First-principles data

r2SCAN with HSE06's shift run on a-Hf–Si–O–N (24.2 at.% Hf, 13.6 at.% Si, 34.8 at.% O and 27.3 at.% N) (remark: a learned potential made the glass) finished: calculated Tauc gap = 3.78 eV, refractive index at 633 nm = 2.206
r2SCAN with HSE06's shift run on a-Ti–Ta–O (19.1 at.% Ti, 12.2 at.% Ta and 68.7 at.% O) (remark: a learned potential made the glass) finished: calculated Tauc gap = 4.15 eV, refractive index at 633 nm = 2.294
r2SCAN run on a-Al–B–Si–O (28.9 at.% Al, 8.7 at.% B, 2 at.% Si and 60.4 at.% O) (remark: a learned potential made the glass) finished: static dielectric constant = 7.44
r2SCAN+rVV10 run on a-Ti–Ta–Nb–O (14.7 at.% Ti, 12 at.% Ta, 4 at.% Nb and 69.3 at.% O) (remark: a learned potential made the glass) finished: density = 5.741 g/cm³, Young's modulus = 106 GPa, mean coordination of the cations = 5.70, mean bond length = 1.958 Å, formation energy = -3.11 eV/atom
r2SCAN+rVV10 run on a-Si–P–Al–O (25.9 at.% Si, 4 at.% P, 3.3 at.% Al and 66.8 at.% O) (remark: a learned potential made the glass) finished: density = 2.312 g/cm³, Young's modulus = 70.8 GPa, mean coordination of the cations = 4.03, mean bond length = 1.624 Å, formation energy = -2.89 eV/atom
r2SCAN+rVV10 run on amorphous Hf63Ba37 oxide (remark: a learned potential made the glass) finished: density = 7.570 g/cm³, Young's modulus = 86.8 GPa, mean coordination of the cations = 6.35, mean bond length = 2.367 Å, formation energy = -3.57 eV/atom
r2SCAN with HSE06's shift run on a-Si–Ca–O–N (21.3 at.% Si, 20.5 at.% Ca, 48.3 at.% O and 9.9 at.% N) (remark: a learned potential made the glass) finished: calculated Tauc gap = 5.32 eV, refractive index at 633 nm = 1.731
r2SCAN with HSE06's shift run on amorphous Ge33Sb30Se37 (remark: a learned potential made the glass) finished: refractive index at 1550 nm = 4.280
r2SCAN run on a-Si–Al–B–Sr–O–N (24.4 at.% Si, 6.3 at.% Al, 5.9 at.% B, 5.5 at.% Sr, 29 at.% O and 29 at.% N) (remark: a learned potential made the glass) finished: static dielectric constant = 8.77
r2SCAN+rVV10 run on a-Si–Ta–La–O (12.7 at.% Si, 12.4 at.% Ta, 7.5 at.% La and 67.5 at.% O) (remark: a learned potential made the glass) finished: density = 5.426 g/cm³, Young's modulus = 69.4 GPa, mean coordination of the cations = 5.28, mean bond length = 2.032 Å, formation energy = -3.17 eV/atom
a learned potential run on amorphous Ge26Si17Se34.8Te22.2 finished: density = 4.225 g/cm³, number density = 32.01 atoms/nm³, mean coordination = 2.876
r2SCAN with HSE06's shift run on non-crystalline C-Si-B (39 at.% Si and 16 at.% B, balance C, 2.474 g/cm3) (remark: a learned potential made the glass; this method failed a lab check: refractive index) finished: refractive index at 633 nm = 3.013
r2SCAN run on a-Al–La–Zr–O (20.3 at.% Al, 14.1 at.% La, 4.7 at.% Zr and 60.9 at.% O) (remark: a learned potential made the glass) finished: static dielectric constant = 16.0
r2SCAN run on a-Hf–Al–Zr–O (17.9 at.% Hf, 10.2 at.% Al, 7 at.% Zr and 65 at.% O) (remark: a learned potential made the glass) finished: static dielectric constant = 17.2
r2SCAN with HSE06's shift run on a-Zn–Sn–O (22.4 at.% Zn, 18.4 at.% Sn and 59.2 at.% O) (remark: a learned potential made the glass) finished: refractive index at 633 nm = 2.077
r2SCAN run on a-Sn–In–Si–O (23.9 at.% Sn, 7.6 at.% In, 3.1 at.% Si and 65.4 at.% O) (remark: a learned potential made the glass) finished: static dielectric constant = 14.5
r2SCAN run on FeBP metallic glass (atomic ratio Fe:B:P = 82:8:10) (remark: a learned potential made the glass) finished: density = 7.235 g/cm³, mean coordination = 12.2, mean bond length = 2.538 Å, formation energy = -0.0241 eV/atom
r2SCAN+rVV10 run on amorphous B64Si23Mg13 oxide (remark: a learned potential made the glass) finished: density = 2.044 g/cm³, Young's modulus = 37.2 GPa, mean coordination of the cations = 3.52, mean bond length = 1.555 Å, formation energy = -2.67 eV/atom
r2SCAN run on amorphous Hf52Si27Ta11Zr10 oxide (remark: a learned potential made the glass) finished: static dielectric constant = 13.8
r2SCAN+rVV10 run on a-Si–P–Ge–O (23.9 at.% Si, 6.1 at.% P, 2.3 at.% Ge and 67.7 at.% O) (remark: a learned potential made the glass) finished: density = 2.351 g/cm³, Young's modulus = 57.9 GPa, mean coordination of the cations = 4.05, mean bond length = 1.620 Å, formation energy = -2.73 eV/atom
r2SCAN with HSE06's shift run on a-In–Hf–Al–O (25.2 at.% In, 8.8 at.% Hf, 4.2 at.% Al and 61.8 at.% O) (remark: a learned potential made the glass) finished: refractive index at 633 nm = 2.054
r2SCAN+rVV10 run on a-GeSe (atomic ratio Ge:Se = 36:64) (remark: a learned potential made the glass) finished: density = 4.201 g/cm³, Young's modulus = 17.4 GPa, mean coordination = 2.71, mean bond length = 2.386 Å, formation energy = -0.198 eV/atom
r2SCAN run on amorphous Fe55Ni35B10 (remark: a learned potential made the glass) finished: density = 7.936 g/cm³, mean coordination = 12.2, mean bond length = 2.495 Å, formation energy = 0.0339 eV/atom
r2SCAN+rVV10 run on a-Sn–In–Zr–O (13.1 at.% Sn, 11.6 at.% In, 10.6 at.% Zr and 64.7 at.% O) (remark: a learned potential made the glass) finished: density = 6.367 g/cm³, Young's modulus = 123 GPa, mean coordination of the cations = 5.98, mean bond length = 2.116 Å, formation energy = -2.36 eV/atom
r2SCAN+rVV10 run on a-In–Ga–O (21.2 at.% In, 18.8 at.% Ga and 60 at.% O) (remark: a learned potential made the glass) finished: density = 6.203 g/cm³, Young's modulus = 115 GPa, mean coordination of the cations = 5.22, mean bond length = 2.053 Å, formation energy = -1.89 eV/atom
r2SCAN with HSE06's shift run on a-Al–Hf–Si–O (20.2 at.% Al, 12.8 at.% Hf, 3.7 at.% Si and 63.3 at.% O) (remark: a learned potential made the glass) finished: calculated Tauc gap = 5.94 eV, refractive index at 633 nm = 1.841
r2SCAN run on amorphous In85Sn8Al7 oxide (remark: a learned potential made the glass) finished: static dielectric constant = 15.5
r2SCAN+rVV10 run on a-Zr–Ba–O–N (28.4 at.% Zr, 9.5 at.% Ba, 54.1 at.% O and 8.1 at.% N) (remark: a learned potential made the glass) finished: density = 5.410 g/cm³, Young's modulus = 94.6 GPa, mean coordination of the cations = 6.34, mean bond length = 2.324 Å, formation energy = -3.28 eV/atom
r2SCAN run on amorphous Zn57Ga32Sn11 oxide (remark: a learned potential made the glass) finished: static dielectric constant = 12.8
r2SCAN+rVV10 run on a-Si–Mg–O–N (24.8 at.% Si, 19.5 at.% Mg, 29 at.% O and 26.7 at.% N) (remark: a learned potential made the glass) finished: density = 2.894 g/cm³, Young's modulus = 152 GPa, mean coordination of the cations = 4.33, mean bond length = 1.885 Å, formation energy = -2.07 eV/atom
r2SCAN+rVV10 run on a-Zr–Al–Hf–Ta–O (10.5 at.% Zr, 9.9 at.% Al, 7.8 at.% Hf, 5.8 at.% Ta and 66 at.% O) (remark: a learned potential made the glass) finished: density = 6.429 g/cm³, Young's modulus = 127 GPa, mean coordination of the cations = 5.83, mean bond length = 2.029 Å, formation energy = -3.43 eV/atom
r2SCAN run on a-In–Sn–Zn–Al–O (18.8 at.% In, 8.4 at.% Sn, 8 at.% Zn, 4.8 at.% Al and 60.1 at.% O) (remark: a learned potential made the glass) finished: static dielectric constant = 14.9